DFT results

Lu2Co2O3Se2 in I4/mmm by PBEsol (remark: not the ground state) -> lowest optical phonon at the zone centre (negative if imaginary) -96.72 cm⁻¹